Simulation summary

With r²SCAN, we obtain for neutral vanadium on the Mo site (site 2 of 3) in V3Mo5N8 (P-3m1, No. 164) (supercell size: 32 atoms) an electronic density of states near the Fermi level (within about 0.4 eV) of 0.479 states/eV per atom.
Calculations on BaHg2 (Imma, No. 74) with BLYP yield an electronic density of states near the Fermi level (within about 0.4 eV) of 0.639 states/eV per atom.